Hf$_{2}$AlN MAX phase
functional: r2SCAN
mean Bader basin volume (Hf): 14.4 Å³
mean Bader basin volume (Al): 21.9 Å³
mean Bader basin volume (N): 11.7 Å³

rhombohedral La$_{2}$Pt$_{6}$InB [R$\bar{3}$m, No. 166]
functional: r2SCAN
mean Bader basin volume (La): 20.6 Å³
mean Bader basin volume (Pt): 21.4 Å³
mean Bader basin volume (In): 16.5 Å³
mean Bader basin volume (B): 5.5 Å³